Task: estimate the DFT (r2SCAN) result for Y5Ru2 (C2/c, #15).
Answer: RMS Fermi velocity v_F,rms 2.02 10⁵ m/s and intermediate-to-minimum plasma frequency ratio 1.2

Task: estimate the hybrid DFT (HSE06) result for BaZnAlI7 (P1).
Answer: calculated band gap 4.0 eV